Computed values

Hf2ZrS2Se4 [P3m1, No. 156]; PBEsol+SOC; calculated lowest direct band-gap energy E_dir 0.782 eV
AuNi3 [Pm-3m]; r²SCAN; DOS within ~0.2 eV of EF 1.398 states/eV per atom; ⟨vF⟩ 2.216 10⁵ m/s; spin polarisation near the Fermi level -78.73 %; maximum spin magnetic moment on a single atom 0.732 μB
SrMgIrGa [R3m, No. 160]; rVV10 (remark: doubtful); ⟨vF⟩ 4.290 10⁵ m/s
TiNbAs [P4/nmm, No. 129]; HSE06; calculated band-gap energy 0.00 eV